Formula	Symmetry	Functional	Result
triclinic Er2MnC4	P-1	DFT-r2SCAN	stiffness coefficient c11 266 GPa; stiffness coefficient c12 53.6 GPa; stiffness coefficient c13 53.8 GPa; stiffness coefficient c22 216 GPa; stiffness coefficient c23 142 GPa; stiffness coefficient c33 242 GPa
Y3Au4Al2	Amm2	DFT-r2SCAN	stiffness coefficient c11 109 GPa; stiffness coefficient c12 97.9 GPa; stiffness coefficient c13 102 GPa; stiffness coefficient c22 148 GPa; stiffness coefficient c23 65.8 GPa; stiffness coefficient c33 138 GPa
monoclinic YScMn2Si2C	Cm	DFT-r2SCAN	stiffness coefficient c11 197 GPa; stiffness coefficient c12 69.3 GPa; stiffness coefficient c13 38.2 GPa; stiffness coefficient c22 167 GPa; stiffness coefficient c23 91.2 GPa; stiffness coefficient c33 184 GPa
monoclinic Sr2FeUO6	P21/c	r²SCAN+U	stiffness coefficient c46 2.0 GPa
hexagonal Zr5Sb3S	P63/mcm	DFT-r2SCAN	stiffness coefficient c11 224 GPa; stiffness coefficient c12 87.4 GPa; stiffness coefficient c13 83.1 GPa; stiffness coefficient c33 163 GPa; stiffness coefficient c44 52.8 GPa
monoclinic silver(II) fluorosulfate	P21/c	DFT-r2SCAN	stiffness coefficient c11 22.1 GPa; stiffness coefficient c12 15.4 GPa; stiffness coefficient c13 13.7 GPa; stiffness coefficient c22 22.6 GPa; stiffness coefficient c23 15.9 GPa; stiffness coefficient c33 25.4 GPa
Zr2SiAsS2	P-4m2	DFT-r2SCAN	stiffness coefficient c11 190 GPa; stiffness coefficient c12 109 GPa; stiffness coefficient c13 81.3 GPa; stiffness coefficient c33 208 GPa; stiffness coefficient c44 57.7 GPa; stiffness coefficient c66 90.7 GPa
C22H26F4I2N4O2	P-1	r²SCAN+rVV10	stiffness coefficient c24 2.9 GPa; stiffness coefficient c25 -1.6 GPa; stiffness coefficient c26 0.8 GPa; stiffness coefficient c34 -0.7 GPa; stiffness coefficient c35 4.6 GPa; stiffness coefficient c36 -2.0 GPa